First-principles data

Within transition-state theory on rev-vdW-DF2//r2SCAN+rVV10, the reaction O-H* + Hf(NMe2)4 → O-Hf(NMe2)3* + HNMe2 (Hf(NMe2)4 = tetrakis(dimethylamido)hafnium) at a full inhibitor layer of 1-hexyne (bound by BuCCH + OH* → C6H9* + H2O; 5.0 per nm²) on non-crystalline HfO₂ with 6.7 surface OH groups per square nanometer (lateral cell area 1.19 nm², under 10 Pa of gas) (remark: not checked against measurements; from a constrained structure, not a true saddle; one patch of a glass that a learned potential made; the final products' energy is unknown; with estimated vibrations) is found to have a log10 of net reaction events per site per second at 150 °C, disregarding competing reactions of -67.2, a log10 of net reaction events per site per second at 250 °C, disregarding competing reactions of -55.4 and a log10 of net reaction events per site per second at 350 °C, disregarding competing reactions of -47.4.